Computed values

Compound	Symmetry	Case	Method	Remark	Result
Zn2Ag3CuSr4	Cm	-	BEEF-vdW	-	near-Fermi-level density of states (DOS, window half-width ≈ 0.4 eV) 0.554 states/eV per atom; ΔH_mix relative to Sr2Cu2Zn (Immm) and Sr2Ag2Zn (Immm) 3.940 meV/atom
GaNi2O4	I4_1/amd	-	r2SCAN+rVV10	-	near-Fermi-level density of states (DOS, window half-width ≈ 0.4 eV) 0.400 states/eV per atom; spin polarisation in the vicinity of the Fermi level 95.42 %; largest local magnetic moment (spin contribution) 1.353 μ_B
antiperovskite copper palladium nitride	-	B_N defect, 1 in every 7 substituted	DFT (PBEsol)	-	near-Fermi-level density of states (DOS, window half-width ≈ 0.4 eV) 0.197 states/eV per atom
Au12Pd3V	P4/mmm	neutral vanadium-on-gold antisite (site 2 of 5), cell size N_atoms = 32	r2SCAN+D3(BJ)	doubtful: the average over energy may be far from the value at the Fermi level itself, and can even change the other way	near-Fermi-level density of states (DOS, window half-width ≈ 0.4 eV) 0.476 states/eV per atom
PdPtSi	Pnma	-	HSE06 hybrid DFT	-	near-Fermi-level density of states (DOS, window half-width ≈ 0.4 eV) 0.144 states/eV per atom
TbIrSi3	I4mm	Al substituting for Si (5-fold site), 1 in 15	DFT (PBEsol)	-	near-Fermi-level density of states (DOS, window half-width ≈ 0.4 eV) 1.428 states/eV per atom; spin polarisation in the vicinity of the Fermi level -80.92 %; total magnetic moment per cell 28.92 μ_B; largest local magnetic moment (spin contribution) 5.821 μ_B
Ni2W3N	P4_132	O_N defect, 1 in every 4 substituted	r2SCAN meta-GGA	-	near-Fermi-level density of states (DOS, window half-width ≈ 0.4 eV) 0.498 states/eV per atom
RuMoV6	P4/mmm	-	r2SCAN meta-GGA	-	near-Fermi-level density of states (DOS, window half-width ≈ 0.4 eV) 1.040 states/eV per atom
Cu4Sc3Si2	P-62m	-	HSE06 hybrid DFT	-	near-Fermi-level density of states (DOS, window half-width ≈ 0.4 eV) 0.380 states/eV per atom
ZnAu2Pd2	Fmmm	-	HSE06 hybrid DFT	-	near-Fermi-level density of states (DOS, window half-width ≈ 0.4 eV) 0.215 states/eV per atom
CuPd2Pt6	P-6m2	Ir_Pt defect (next to 3 Pd and 9 Pt), with 4.17% iridium	HSE06 hybrid DFT	doubtful	near-Fermi-level density of states (DOS, window half-width ≈ 0.4 eV) 0.826 states/eV per atom
GaAu4La2Ge3	C222	As_Ge defect (4-fold site), 1 in every 9 substituted	r2SCAN meta-GGA	-	near-Fermi-level density of states (DOS, window half-width ≈ 0.4 eV) 0.343 states/eV per atom
CoAu3Al6	P3m1	Cd substituting for Au (next to 7 Al), 1 in 12	MS2	-	near-Fermi-level density of states (DOS, window half-width ≈ 0.4 eV) 0.255 states/eV per atom
SnZr2	Pnma	neutral Sn_Zr defect (site 2 of 2), cell size N_atoms = 24	v2-sregTM	-	near-Fermi-level density of states (DOS, window half-width ≈ 0.4 eV) 0.773 states/eV per atom
Ti3Zr2C5	R-3m	-	HSE06 hybrid DFT	-	near-Fermi-level density of states (DOS, window half-width ≈ 0.4 eV) 0.107 states/eV per atom
AgRuSc4	P4/mmm	neutral Ag_Sc defect (next to 4 Ag and 9 Sc), cell size N_atoms = 24	HSE06 hybrid DFT	-	near-Fermi-level density of states (DOS, window half-width ≈ 0.4 eV) 0.565 states/eV per atom